1. KPbAlCl6 (P312): r2SCAN+rVV10 conduction-band density-of-states effective mass 1.5 m_e, CB effective density of states at 300 K 4.4e+19 cm^-3, splitting between the lowest and second-lowest conduction bands 1.08 eV, hole effective mass 7.4 m_e, mh* (DOS) 11 m_e, NV (300 K) 9.3e+20 cm^-3
2. monoclinic Mg7Ni2Cu2 (C2/m): r2SCAN ΔEf -0.03 eV/atom
3. orthorhombic SrBiCuS3 (Pnma): r2SCAN shifted to the HSE06 gap calculated onset energy in excess of the band gap Eg 0.32 eV, direct-transition absorption onset at α = 10 × 10⁴ cm⁻¹ 2.70 eV, direct optical absorption coefficient α at λ = 589 nm 0.29 per μm, limiting efficiency of a 0.5-micrometre-thick solar cell based on the direct absorption spectrum 16.3 %
4. TlAg2GaF6 (R-3): r2SCAN splitting of the top two valence bands 0.00 eV
5. tetragonal Sr2RhIr3Ge4 (P-4m2): r2SCAN bulk modulus K 132 GPa
6. ErFe4Al8 (I4/mmm): r2SCAN C11 286 GPa, C12 37.7 GPa, C13 43.0 GPa, C33 269 GPa, C44 72.7 GPa, C66 79.1 GPa
7. K2BaFeO4 (I-4): HSE06 size of the largest magnetic moment inside any iron atomic sphere 3.03 Bohr magnetons, size of the largest magnetic moment inside any oxygen atomic sphere 0.12 Bohr magnetons
8. Na6VBr6Cl2 (Fm-3m): HSE06 calculated Eg^dir 4.27 eV
9. triclinic Rb2Np3IrO12 (P1): r2SCAN+U magnetic moment on the iridium atom -0.47 Bohr magnetons
10. hexagonal Mg6PdBi2 (P-62m): r2SCAN reflectivity at 450 nm 57 %, reflectivity at 550 nm 58 %, reflectivity at 633 nm 57 %, reflectivity at 650 nm 57 %
11. monoclinic Al2Se2ICl (Cm): r2SCAN + spin-orbit coupling energy separation of the spin-split valence bands 0.00 meV, linear spin-splitting coefficient for holes 0.11 eV Å, spin splitting of the conduction band 2 meV
12. tetragonal Ca2MnRh4P3 (P-4m2): r2SCAN + spin-orbit coupling magnetocrystalline anisotropy constant 0.56 MJ/m³, MCA energy 0.56 meV per magnetic atom